Li2HfCl6 [R-3] was studied in rev-vdW-DF2, where its calculated direct gap E_g,dir equals 4.174 eV.